First-principles data

formula  system  theory  remark  stable charge state at the VBM of amorphous InGaZn$_4$O$_7$ [e]  charge state of lowest formation energy at the conduction band minimum of amorphous InGaZn$_4$O$_7$ [e]
W on Zn's site near the interface of amorphous HfO2 on amorphous InGaZn4O7  0.3 Å into the amorphous HfO2 from interface 1  HISS  one site in one model; shallow levels aren't counted; includes a wider rearrangement of the stack  4  3